| Crystal | Symmetry | Case | Theory | Magnetic moment [μ_B/atom] |
|---|---|---|---|---|
| Fe₂CoPd | P4/mmm | under uniaxial strain of +1.6% in the [100] direction | GGA-PBE | 1.94 |